r2SCAN gives Ni2Li2H3 (No. 65) a total magnetic moment per atom of 0.00 μ_B/atom. r2SCAN predicts that Mg2Zr2WO12B2 (No. 5) has a total magnetic moment per atom of 0.00 μ_B/atom. HSE06 gives Cs2GeTe3 (C2/m) a total magnetic moment per atom of 0.00 μ_B/atom. r2SCAN predicts that Al4RhSrSi2 (No. 123) has a total magnetic moment per atom of 0.00 μ_B/atom. r²SCANh predicts that GeRe2O6 (No. 162) has a total magnetic moment per atom of 0.00 μ_B/atom. r²SCAN+rVV10 predicts that SrPb4Te5 (R-3m) has a total magnetic moment per atom of 0.00 μ_B/atom. r²SCAN+rVV10 predicts that VAlSr2O6 (No. 225) has a total magnetic moment per atom of 0.00 μ_B/atom. r2SCAN gives Cu3Ni5Mn2Gd2 (No. 160) a total magnetic moment per atom of 0.39 μ_B/atom. r2SCAN gives thorium monosulfide (ThS) (No. 194) a total magnetic moment per atom of 0.00 μ_B/atom. r²SCAN+rVV10 predicts that SnIn2CdP4 (No. 121) has a total magnetic moment per atom of 0.00 μ_B/atom. r²SCAN+rVV10 predicts that Be4CdSe5 (No. 119) has a total magnetic moment per atom of 0.00 μ_B/atom. r2SCAN predicts that V3Ti2C5 (No. 12) has a total magnetic moment per atom of 0.00 μ_B/atom.